Computed values

Fm-3m YB12(110) on Fd-3m La2Zr2O7(110) by r2SCAN+rVV10 with HSE06 band edges (remark: this method failed a lab check: a barrier's change between two metals on one substrate) -> n-type barrier height 2.20 eV, p-type barrier height 3.34 eV